Simulation summary

Formula  Symmetry  System  Functional  Remark  Result
oxygen vacancy in amorphous mixed In–Zn oxide, metal ratio In:Zn = 1:5  -  model 4 (150 atoms/cell)  HISS + transition-state theory with r2SCAN prefactors  a learned potential made the glass; not checked against measurements  defect diffusivity at 100 °C in charge state +2, as log10(D in cm²/s) -17.5
cluster of 4 Co atoms on Si(111) with each top Si atom bonded to one CH3  -  not reacted with the substrate  rev-vdW-DF2  the same calculation in r2SCAN+rVV10 missed its lab check; may include a change of the surface itself; an atom lies within the surface; the lowest form lies wholly beneath the top layer; the two forms lie at unlike depths, so it's no preference of shape; its magnetic state differs between methods; the flat form isn't level  energy change on going from the flat-lying to the heaped or upright form 3.75 eV
alpha-Al2O3  No. 167  Zn_Al–Cu_i, charge 0, atom: Zn with 6 O at 1.89 to 2.33 Å, part of the defect  r2SCAN ΔSCF  such values missed their lab check, which had only other elements  Zn 2p BE shift referenced to the zinc-on-aluminum defect with charge -1 0.83 eV; initial-state term of ΔEB(Zn 2p) (reference: Zn on the Al site, defect charge -1) 0.98 eV; Zn 2p XPS shift due to final-state effects (referenced to zinc substituting for aluminum in the -1 charge state) -0.15 eV
Zn-substituted polar orthorhombic Hf0.5Zr0.5O2 with Zn on 3.12% of cation sites and 1.56% of the O sites vacant to compensate it  -  film constrained in plane to the (001) net of the polar phase, biaxially strained by 0%, own lowest-energy orientation, alloy modeled by one Zr16Hf15ZnO63 SQS  r2SCAN+rVV10  not checked against measurements  ΔE vs. polar Pca21 film 0.0 meV per formula unit
zinc-blende ZnS  -  Ag_Zn center, most stable geometry for each charge state  DD-r2SCAN  not checked against measurements  lowest diagonal component of the elastic dipole tensor in its principal axes, for charge state +1 and a Fermi level at the valence band edge (positive if it swells the crystal) 1.9 eV; intermediate principal value of the elastic dipole tensor (positive = expansive) for charge state +1, Fermi level at the VBM 2.7 eV; highest elastic dipole principal value for the defect with charge +1, Fermi level at the top of the valence band (expansion positive) 7.5 eV
amorphous 2:1:3 indium-gallium-zinc oxide  -  Zn atom (bonded to 4 O; 3.00 Å from the defect) at interstitial H (charge -1; as H on metal; nearest metals Zn at 1.6 Å, Zn at 1.7 Å, Zn at 2.8 Å, Zn at 2.8 Å and Ga at 3.0 Å)  LAK on r2SCAN geometries  such values missed their lab check; a learned potential made the glass; usually not the lowest form at this charge  zinc-67 quadrupolar coupling C_Q -18.7 MHz
SiH3CH3* → CH3* + SiH3* on Si-terminated CoSi2(111) with 1.8 PF3 nm⁻² preadsorbed  -  1.12 nm² surface supercell  rev-vdW-DF2  -  d(C–Si) at the transition state for the bond being cleaved 2.44 Å; abs(ν_imag) at the TS, rigid slab 300 cm-1; net Bader charge of the adsorbate at the transition state -0.10 e; zero-point energy correction to the forward activation energy -0.05 eV
a free-standing (101) film of 6 cation layers cut from tetragonal (P42/nmc) Hf0.5Zr0.5O2  -  indexed on a 3.6 × 3.6 × 5.2 Å cell, Hf and Zr in alternate planes, with 2 H2O taken up on each face, doped with 1 Ge for Hf per 45 Å² cell, dopants in the outermost cation layer at the face with the higher vacuum level before doping  LDA on r2SCAN+rVV10 geometries  the same calculation in r2SCAN+rVV10 missed its lab check  energy change on moving Ge from the film's middle to the site, negative if favorable -0.157 eV per Ge
HfSiO4  I41/amd  Pt on Si's site, with the pure elements as reservoirs  HSE06  a hybrid suits this metal reservoir poorly; not checked against measurements  E_form (EF at midgap) 10.74 eV; energetically most favorable charge state, Fermi level halfway between VBM and CBM -1 e; energy of formation for net charge +2 with the electron chemical potential at the VBM 9.01 eV; energy of formation for net charge +1 with the electron chemical potential at the VBM 9.60 eV; energy of formation for net charge 0 with the electron chemical potential at the VBM 11.14 eV; energy of formation for net charge -1 with the electron chemical potential at the VBM 14.37 eV
undercoordinated Ge atom (three bonds to Si, one dangling bond) near the boundary between SiO2 and the (001) surface of relaxed Si0.75Ge0.25  -  0.5 Å into the Si0.75Ge0.25 from interface 2, total charge 0, reaction: Ge• + HF → Ge-F + H  r2SCAN + transition-state theory with a kT/h prefactor  one path at one site in one model; the released atom ends up bonded, not free; the products have a lower arrangement; not checked against measurements  zero-point-corrected log10 of the reverse reaction rate in s⁻¹ at 125 °C -2.8; zero-point-corrected log10 of the reverse reaction rate in s⁻¹ at 400 °C 3.8
a-In-Ga-O (cation ratio In:Ga = 1:5)  -  O atom (bonded to 1 In and 2 Ga; 3.60 Å from the defect) at interstitial H (charge -1; as H on metal; nearest metals In at 1.7 Å, Ga at 2.3 Å, Ga at 2.7 Å, Ga at 2.9 Å and Ga at 3.0 Å)  r2SCAN  not checked against measurements; a learned potential made the glass; usually not the lowest form at this charge; includes a lasting rearrangement of the glass; without the cell's charged background, about 0.2 eV higher per unit of positive charge; with the core hole its sign may differ  O 1s XPS binding energy shift (initial-state approximation) referenced to the mean of all O sites in the defect-free film 0.09 eV; O 1s binding energy shift in the initial-state approximation, relative to the same atom without the defect 0.11 eV
anatase TiO2  -  Co_Ti center, charge 0, spin 1/2, about C2v symmetry, nucleus: O with 1 Co at 1.92 Å and 2 Ti at 1.92 Å, 1.92 Å from the atom with the most spin  r2SCAN on HSE06 geometries  a lower, rearranged state exists; in a test radical the isotropic part was over 25% off the all-electron value  ¹⁷O hyperfine coupling (Axx + Ayy + Azz)/3 0.65 MHz; ¹⁷O anisotropic HFCC A_aniso (A∥ = A_iso + 2A_aniso) 0.69 MHz